{"formula": "amorphous indium gallium oxide with an atomic In:Ga ratio of 1:5", "case": "O atom (neighbours Ga at 1.86 Å (which has 4 O), Ga at 1.87 Å (4 O), Ga at 2.13 Å (5 O)), defect-free quenched configuration #3, spectral broadening 1 eV, measured ZnO peak used as the energy calibration standard", "xc": "r²SCAN with a full core hole", "remark": "not checked against measurements; a learned potential made the glass", "O K-edge XAS peak cross-section (1st of 4 peaks) [Mb]": 1.13, "absolute height of the 2nd of 4 peaks in the oxygen K-edge absorption spectrum [Mb]": 0.84, "oxygen K-edge X-ray absorption cross section at peak 3 of 4 [Mb]": 0.75, "oxygen K-edge X-ray absorption cross section at peak 4 of 4 [Mb]": 0.72}
{"formula": "amorphous InGaZnO_x (In/Ga/Zn molar ratio 3/2/1)", "case": "O atom (neighbours In at 2.23 Å (which has 5 O), In at 2.24 Å (6 O), In at 2.28 Å (6 O), In at 2.33 Å (5 O)), defect-free quenched configuration #1, spectral broadening 1 eV, measured ZnO peak used as the energy calibration standard", "xc": "r²SCAN with half a core hole", "remark": "not checked against measurements; a learned potential made the glass", "O K-edge XAS peak cross-section (1st of 3 peaks) [Mb]": 1.09, "absolute height of the 2nd of 3 peaks in the oxygen K-edge absorption spectrum [Mb]": 1.23, "oxygen K-edge X-ray absorption cross section at peak 3 of 3 [Mb]": 0.42}
{"formula": "amorphous InGaZnO_x (In/Ga/Zn molar ratio 2/3/1)", "case": "O atom (neighbours Zn at 1.98 Å (which has 4 O), In at 2.11 Å (5 O), In at 2.11 Å (6 O)), defect-free quenched configuration #8, spectral broadening 1 eV, measured ZnO peak used as the energy calibration standard", "xc": "LAK with a full core hole on r²SCAN geometries", "remark": "not checked against measurements; a learned potential made the glass", "O K-edge XAS peak cross-section (1st of 4 peaks) [Mb]": 0.95, "absolute height of the 2nd of 4 peaks in the oxygen K-edge absorption spectrum [Mb]": 0.74, "oxygen K-edge X-ray absorption cross section at peak 3 of 4 [Mb]": 0.67, "oxygen K-edge X-ray absorption cross section at peak 4 of 4 [Mb]": 0.54}
{"formula": "amorphous In-Ga oxide (In:Ga = 2:1)", "case": "O atom (neighbours Ga at 1.89 Å (which has 4 O), Ga at 2.02 Å (5 O), In at 2.19 Å (7 O), In at 2.23 Å (6 O)), defect-free, quenched sample 2, 1 eV broadening, energy scale calibrated to ZnO's measured peak", "xc": "r²SCAN with a full core hole", "remark": "not checked against measurements; a learned potential made the glass", "O K-edge XAS peak cross-section (1st of 4 peaks) [Mb]": 1.02, "absolute height of the 2nd of 4 peaks in the oxygen K-edge absorption spectrum [Mb]": 0.75, "oxygen K-edge X-ray absorption cross section at peak 3 of 4 [Mb]": 0.89, "oxygen K-edge X-ray absorption cross section at peak 4 of 4 [Mb]": 0.34}
{"formula": "amorphous In-Ga-Zn oxide (In:Ga:Zn = 1:3:2)", "case": "O atom (neighbours Ga at 1.93 Å (which has 4 O), Zn at 2.01 Å (4 O), In at 2.18 Å (6 O), In at 2.20 Å (6 O)), defect-free, quenched sample 8, 1 eV broadening, energy scale calibrated to ZnO's measured peak", "xc": "LAK with a full core hole on r²SCAN geometries", "remark": "not checked against measurements; a learned potential made the glass", "O K-edge XAS peak cross-section (1st of 2 peaks) [Mb]": 0.98, "absolute height of the 2nd of 2 peaks in the oxygen K-edge absorption spectrum [Mb]": 1.08}
{"formula": "amorphous In-Ga-Zn oxide (In:Ga:Zn = 1:4:1)", "case": "O atom (of a hydroxyl; neighbours Ga at 2.08 Å (which has 5 O), In at 2.18 Å (5 O), In at 2.38 Å (6 O); H at 0.989 Å; 0.99 Å from the defect) at interstitial H (charge +1; as a hydroxyl; nearest metals Ga at 2.4 Å, Zn at 2.5 Å, In at 2.6 Å, In at 2.8 Å and Zn at 3.4 Å), 1 eV broadening, energy scale calibrated to ZnO's measured peak", "xc": "r²SCAN with half a core hole", "remark": "not checked against measurements; a learned potential made the glass", "σ_abs at the only O K-edge peak [Mb]": 1.39}
{"formula": "amorphous InGaZnO_x (In/Ga/Zn molar ratio 2/1/3)", "case": "O atom (neighbours Ga at 1.88 Å (which has 5 O), Zn at 2.02 Å (5 O), In at 2.21 Å (6 O), In at 2.38 Å (4 O); 3.44 Å from the defect) at an O vacancy (charge 0; the missing O was bonded to 1 In, 1 Ga and 2 Zn; nearest metals Zn at 1.7 Å, In at 1.7 Å, Ga at 2.0 Å, Zn at 2.4 Å and Zn at 3.5 Å), convolved with a 1 eV broadening function, energies calibrated on the observed peak of ZnO", "xc": "r²SCAN with half a core hole", "remark": "not checked against measurements; a learned potential made the glass; it may ionize in a larger cell; includes a lasting rearrangement of the glass", "O K-edge XAS peak cross-section (1st of 3 peaks) [Mb]": 1.14, "absolute height of the 2nd of 3 peaks in the oxygen K-edge absorption spectrum [Mb]": 1.16, "oxygen K-edge X-ray absorption cross section at peak 3 of 3 [Mb]": 0.43}
{"formula": "amorphous InGaZnO_x (In/Ga/Zn molar ratio 10/1/1)", "case": "O atom (neighbours In at 2.12 Å (which has 6 O), In at 2.18 Å (6 O), In at 2.20 Å (6 O), In at 2.30 Å (6 O)), defect-free quenched configuration #7, spectral broadening 1 eV, measured ZnO peak used as the energy calibration standard", "xc": "LAK with a full core hole on r²SCAN geometries", "remark": "not checked against measurements; a learned potential made the glass", "O K-edge XAS peak cross-section (1st of 3 peaks) [Mb]": 1.19, "absolute height of the 2nd of 3 peaks in the oxygen K-edge absorption spectrum [Mb]": 0.85, "oxygen K-edge X-ray absorption cross section at peak 3 of 3 [Mb]": 0.32}
{"formula": "reduced-density amorphous InGaZnO4 (ρ = 5.24 g cm⁻³)", "case": "O atom (neighbours Ga at 1.82 Å (which has 4 O), Ga at 1.91 Å (4 O), Ga at 1.92 Å (4 O); 1.84 Å from the defect) at an O vacancy (charge +2; the missing O was bonded to 1 In and 2 Ga; nearest metals Ga at 1.9 Å, Ga at 2.2 Å, In at 2.7 Å, Ga at 3.2 Å and Zn at 3.5 Å), convolved with a 1 eV broadening function, energies calibrated on the observed peak of ZnO", "xc": "r²SCAN with a full core hole", "remark": "not checked against measurements; a learned potential made the glass", "O K-edge XAS peak cross-section (1st of 4 peaks) [Mb]": 0.89, "absolute height of the 2nd of 4 peaks in the oxygen K-edge absorption spectrum [Mb]": 0.80, "oxygen K-edge X-ray absorption cross section at peak 3 of 4 [Mb]": 0.88, "oxygen K-edge X-ray absorption cross section at peak 4 of 4 [Mb]": 0.63}
{"formula": "amorphous InGaZnO_x (In/Ga/Zn molar ratio 5/1/6)", "case": "O atom (neighbours Zn at 1.95 Å (which has 4 O), Zn at 2.18 Å (5 O), Zn at 2.21 Å (5 O), In at 2.29 Å (6 O)), defect-free quenched configuration #5, spectral broadening 1 eV, measured ZnO peak used as the energy calibration standard", "xc": "r²SCAN with half a core hole", "remark": "not checked against measurements; a learned potential made the glass", "O K-edge XAS peak cross-section (1st of 4 peaks) [Mb]": 1.03, "absolute height of the 2nd of 4 peaks in the oxygen K-edge absorption spectrum [Mb]": 1.10, "oxygen K-edge X-ray absorption cross section at peak 3 of 4 [Mb]": 0.89, "oxygen K-edge X-ray absorption cross section at peak 4 of 4 [Mb]": 0.39}
{"formula": "amorphous indium zinc oxide with an atomic In:Zn ratio of 1:5", "case": "O atom (neighbours Zn at 1.94 Å (which has 4 O), Zn at 1.95 Å (4 O), Zn at 1.97 Å (3 O), Zn at 2.01 Å (3 O); 2.65 Å from the defect) at an O vacancy (charge 0; the missing O was bonded to 4 Zn; nearest metals Zn at 1.5 Å, Zn at 1.8 Å, Zn at 2.0 Å, Zn at 2.4 Å and Zn at 3.2 Å), convolved with a 1 eV broadening function, energies calibrated on the observed peak of ZnO", "xc": "r²SCAN with half a core hole", "remark": "not checked against measurements; a learned potential made the glass", "σ_abs at the only O K-edge peak [Mb]": 1.07}
{"formula": "amorphous InGaZnO_x (In/Ga/Zn molar ratio 1/2/1)", "case": "O atom (neighbours Ga at 1.83 Å (which has 4 O), Ga at 1.95 Å (6 O), Zn at 1.98 Å (5 O)), defect-free quenched configuration #8, spectral broadening 1 eV, measured ZnO peak used as the energy calibration standard", "xc": "r²SCAN with a full core hole", "remark": "not checked against measurements; a learned potential made the glass", "O K-edge XAS peak cross-section (1st of 3 peaks) [Mb]": 1.14, "absolute height of the 2nd of 3 peaks in the oxygen K-edge absorption spectrum [Mb]": 0.78, "oxygen K-edge X-ray absorption cross section at peak 3 of 3 [Mb]": 0.42}
{"formula": "amorphous InGaZnO_x (In/Ga/Zn molar ratio 5/1/3)", "case": "O atom (neighbours Zn at 1.90 Å (which has 4 O), Zn at 1.94 Å (4 O), Zn at 1.95 Å (4 O), In at 2.64 Å (6 O)), defect-free quenched configuration #6, spectral broadening 1 eV, measured ZnO peak used as the energy calibration standard", "xc": "r²SCAN with a full core hole", "remark": "not checked against measurements; a learned potential made the glass", "O K-edge XAS peak cross-section (1st of 3 peaks) [Mb]": 1.13, "absolute height of the 2nd of 3 peaks in the oxygen K-edge absorption spectrum [Mb]": 0.87, "oxygen K-edge X-ray absorption cross section at peak 3 of 3 [Mb]": 0.45}
{"formula": "amorphous gallium zinc oxide with an atomic Ga:Zn ratio of 5:1", "case": "O atom (neighbours Ga at 1.89 Å (which has 4 O), Ga at 1.93 Å (4 O), Ga at 2.07 Å (4 O); 3.15 Å from the defect) at an O vacancy (charge +2; the missing O was bonded to 2 Ga and 2 Zn; nearest metals Ga at 2.2 Å, Ga at 2.4 Å, Zn at 2.5 Å, Zn at 2.8 Å and Ga at 3.4 Å), convolved with a 1 eV broadening function, energies calibrated on the observed peak of ZnO", "xc": "r²SCAN with a full core hole", "remark": "not checked against measurements; a learned potential made the glass", "O K-edge XAS peak cross-section (1st of 3 peaks) [Mb]": 1.10, "absolute height of the 2nd of 3 peaks in the oxygen K-edge absorption spectrum [Mb]": 1.15, "oxygen K-edge X-ray absorption cross section at peak 3 of 3 [Mb]": 0.92}
{"formula": "amorphous InGaZnO_x (In/Ga/Zn molar ratio 4/2/3)", "case": "O atom (neighbours Zn at 2.01 Å (which has 5 O), In at 2.11 Å (5 O), In at 2.12 Å (5 O), Ga at 2.15 Å (5 O); 2.77 Å from the defect) at an O vacancy (charge +2; the missing O was bonded to 2 In and 1 Ga; nearest metals In at 2.3 Å, In at 2.3 Å, Ga at 2.4 Å, Zn at 2.6 Å and Zn at 3.4 Å), convolved with a 1 eV broadening function, energies calibrated on the observed peak of ZnO", "xc": "r²SCAN with a full core hole", "remark": "not checked against measurements; a learned potential made the glass", "O K-edge XAS peak cross-section (1st of 4 peaks) [Mb]": 0.90, "absolute height of the 2nd of 4 peaks in the oxygen K-edge absorption spectrum [Mb]": 1.01, "oxygen K-edge X-ray absorption cross section at peak 3 of 4 [Mb]": 0.60, "oxygen K-edge X-ray absorption cross section at peak 4 of 4 [Mb]": 0.47}